{"formula": "cubic CaBi3", "sg": "Pm-3m", "case": "on the lattice of BaBi3", "xc": "PW91", "remark": "doubtful", "mean density of states in a window of roughly ±0.2 eV centred on E_F [states/eV per atom]": 0.501, "mean Fermi velocity ⟨v_F⟩ [10⁵ m/s]": 8.940}
{"formula": "trigonal Cu2NCl", "sg": "P3m1", "xc": "AM05", "mean density of states in a window of roughly ±0.2 eV centred on E_F [states/eV per atom]": 0.889, "mean Fermi velocity ⟨v_F⟩ [10⁵ m/s]": 2.169, "spin polarisation near the Fermi level [%]": -19.48, "maximum atom-resolved spin moment [Bohr magnetons]": 0.280}
{"formula": "CSi3", "sg": "R3m", "xc": "DFT-PBE", "mean density of states in a window of roughly ±0.2 eV centred on E_F [states/eV per atom]": 0.187, "mean Fermi velocity ⟨v_F⟩ [10⁵ m/s]": 6.448}
{"formula": "CuAl2-type Mo2B", "case": "+2% biaxial strain in the (001) plane", "xc": "DFT (LDA)", "mean density of states in a window of roughly ±0.2 eV centred on E_F [states/eV per atom]": 0.769}
{"formula": "fluorite-type CoSi2", "case": "-4.5% biaxial strain in the (001) plane", "xc": "DFT (r2SCAN)", "mean density of states in a window of roughly ±0.2 eV centred on E_F [states/eV per atom]": 0.326, "mean Fermi velocity ⟨v_F⟩ [10⁵ m/s]": 7.408, "strain energy E_s [meV/atom]": 39.51, "half-trace of the in-plane stress tensor (compression negative) [GPa]": -11.10}
{"formula": "trigonal ordered CoNiSi0.5Ge0.5", "sg": "P3m1", "xc": "TPSS", "mean density of states in a window of roughly ±0.2 eV centred on E_F [states/eV per atom]": 0.697, "spin polarisation near the Fermi level [%]": -19.96, "maximum atom-resolved spin moment [Bohr magnetons]": 0.361}
{"formula": "SrInBi", "sg": "P63/mmc", "case": "on the lattice of SrAgBi", "xc": "DFT-PBE", "mean density of states in a window of roughly ±0.2 eV centred on E_F [states/eV per atom]": 0.585}
{"formula": "trigonal WSnSSe3", "sg": "P3m1", "xc": "DFT-PBEsol", "mean density of states in a window of roughly ±0.2 eV centred on E_F [states/eV per atom]": 0.361}
{"formula": "tetragonal Sc2BC2", "sg": "I4/mmm", "xc": "revTPSS", "mean density of states in a window of roughly ±0.2 eV centred on E_F [states/eV per atom]": 0.367}
{"formula": "hexagonal LaNiSnH2", "sg": "P6_3/mmc", "case": "+3% uniaxial strain along [0001], other dimensions held", "xc": "DFT-PBE", "mean density of states in a window of roughly ±0.2 eV centred on E_F [states/eV per atom]": 0.401, "strain energy E_s [meV/atom]": 4.349, "uniaxial tensile stress (negative in compression) [GPa]": 2.923}
{"formula": "rhombohedral ordered NiGe0.25Si0.75", "sg": "R3", "xc": "TPSS", "mean density of states in a window of roughly ±0.2 eV centred on E_F [states/eV per atom]": 0.353}
{"formula": "tetragonal Zn4Bi2S", "sg": "P4/mmm", "xc": "DFT (r2SCAN)", "mean density of states in a window of roughly ±0.2 eV centred on E_F [states/eV per atom]": 0.332}
{"formula": "hexagonal ordered CrSe0.5Te0.5", "sg": "P-6m2", "xc": "DFT-PBE", "mean density of states in a window of roughly ±0.2 eV centred on E_F [states/eV per atom]": 0.495, "mean Fermi velocity ⟨v_F⟩ [10⁵ m/s]": 3.280, "spin polarisation near the Fermi level [%]": 57.12, "maximum atom-resolved spin moment [Bohr magnetons]": 3.613}
{"formula": "hexagonal TiAs", "sg": "P6_3/mmc", "case": "+2% biaxial strain in the (0001) plane, other dimensions held", "xc": "DFT-PBEsol", "mean density of states in a window of roughly ±0.2 eV centred on E_F [states/eV per atom]": 0.502}
{"formula": "BiNbC2", "sg": "P63mc", "xc": "vdW-DF-cx", "mean density of states in a window of roughly ±0.2 eV centred on E_F [states/eV per atom]": 0.192}
{"formula": "trigonal CuGaO2", "sg": "P3m1", "xc": "DFT (r2SCAN)", "mean density of states in a window of roughly ±0.2 eV centred on E_F [states/eV per atom]": 0.328, "mean Fermi velocity ⟨v_F⟩ [10⁵ m/s]": 1.772, "spin polarisation near the Fermi level [%]": -60.42, "maximum atom-resolved spin moment [Bohr magnetons]": 0.191}
{"formula": "hexagonal TiCuAs", "sg": "P6_3/mmc", "xc": "DFT-PBEsol", "mean density of states in a window of roughly ±0.2 eV centred on E_F [states/eV per atom]": 0.457}
{"formula": "hexagonal CuIr", "sg": "P-6m2", "xc": "DFT-PBE", "remark": "doubtful", "mean density of states in a window of roughly ±0.2 eV centred on E_F [states/eV per atom]": 1.285, "intraband plasma energy for polarisation parallel to the c axis [eV]": 4.111}
{"formula": "hexagonal NbPI", "sg": "P-6m2", "case": "at 1.5 GPa", "xc": "optB88-vdW", "mean density of states in a window of roughly ±0.2 eV centred on E_F [states/eV per atom]": 0.631}
{"formula": "orthorhombic ordered Zr0.25Hf0.75N", "sg": "Cmmm", "xc": "PW91", "mean density of states in a window of roughly ±0.2 eV centred on E_F [states/eV per atom]": 0.307}
{"formula": "cubic MnCoCuPb", "sg": "F-43m", "xc": "WC", "mean density of states in a window of roughly ±0.2 eV centred on E_F [states/eV per atom]": 0.882, "mean Fermi velocity ⟨v_F⟩ [10⁵ m/s]": 3.444, "spin polarisation near the Fermi level [%]": -38.82, "maximum atom-resolved spin moment [Bohr magnetons]": 3.558}
{"formula": "Nb2ZrPdSi4", "sg": "Pm", "case": "on the lattice of Nb2TiPdSi4", "xc": "MS2", "mean density of states in a window of roughly ±0.2 eV centred on E_F [states/eV per atom]": 0.353}
{"formula": "cubic Mo3Ni", "sg": "Pm-3m", "xc": "DFT-PBE", "mean density of states in a window of roughly ±0.2 eV centred on E_F [states/eV per atom]": 0.853, "mean Fermi velocity ⟨v_F⟩ [10⁵ m/s]": 5.089}
{"formula": "In", "sg": "Im-3m", "xc": "DFT-PBE", "mean density of states in a window of roughly ±0.2 eV centred on E_F [states/eV per atom]": 0.484, "mean Fermi velocity ⟨v_F⟩ [10⁵ m/s]": 14.20}
{"formula": "rhombohedral ordered PbGe0.5Sn0.5", "sg": "R3m", "xc": "DFT-PBEsol", "mean density of states in a window of roughly ±0.2 eV centred on E_F [states/eV per atom]": 0.205, "mean Fermi velocity ⟨v_F⟩ [10⁵ m/s]": 6.794}
{"formula": "hexagonal InBiS2", "sg": "P-6m2", "xc": "DFT-PBEsol", "mean density of states in a window of roughly ±0.2 eV centred on E_F [states/eV per atom]": 0.221, "mean Fermi velocity ⟨v_F⟩ [10⁵ m/s]": 4.064}
{"formula": "HfZrTi2Si4", "sg": "Pm", "case": "+3% uniaxial strain along [010]", "xc": "AM05", "remark": "doubtful: the k-mesh, or the interpolation on it, may be too coarse", "mean density of states in a window of roughly ±0.2 eV centred on E_F [states/eV per atom]": 0.269}
{"formula": "tetragonal WGa3", "sg": "I4/mmm", "xc": "MS2", "mean density of states in a window of roughly ±0.2 eV centred on E_F [states/eV per atom]": 0.718, "mean Fermi velocity ⟨v_F⟩ [10⁵ m/s]": 3.593}
{"formula": "tetragonal RuIr2Si6", "sg": "I4/mmm", "case": "on the lattice of RuCo2Si6", "xc": "DFT-PBEsol", "mean density of states in a window of roughly ±0.2 eV centred on E_F [states/eV per atom]": 0.358}
{"formula": "cubic Au3Cd", "sg": "Pm-3m", "case": "at 6 GPa", "xc": "vdW-DF-C09", "mean density of states in a window of roughly ±0.2 eV centred on E_F [states/eV per atom]": 0.290}
{"formula": "rhombohedral Ag3Au3Sn2", "sg": "R3m", "xc": "DFT-PBEsol", "mean density of states in a window of roughly ±0.2 eV centred on E_F [states/eV per atom]": 0.277}
{"formula": "AgPt", "sg": "P-6m2", "xc": "DFT-PBE", "mean density of states in a window of roughly ±0.2 eV centred on E_F [states/eV per atom]": 0.416, "mean Fermi velocity ⟨v_F⟩ [10⁵ m/s]": 8.219}